Simulation summary

formula	symmetry	system	theory	remark	result
Mg6CrNiO8	P4/mmm	neutral O monovacancy (V_O) (next to 4 Mg and 2 Ni), 32 atoms/cell	HSE06	-	net spin magnetization integrated over the cell 10.07 Bohr magnetons; highest spin magnetic moment among all atomic sites 3.059 Bohr magnetons
TiAu2	I4/mmm	Rh substituting for Ti, 1 in 9	r2SCAN	doubtful	net spin magnetization integrated over the cell 4.511 Bohr magnetons
La4SSe5	Immm	neutral La vacancy (next to 6 Se), 30-atom cell	LDA	doubtful: the moment doesn't fit the electron count, so bands are partly filled on this k-mesh	net spin magnetization integrated over the cell 0.634 Bohr magnetons; highest spin magnetic moment among all atomic sites 0.061 Bohr magnetons
CdZn2Se3	I-4m2	Ag substituting for Cd, 1 in 5	DD-r²SCANH	doubtful	net spin magnetization integrated over the cell 1 Bohr magnetons; highest spin magnetic moment among all atomic sites 0.127 Bohr magnetons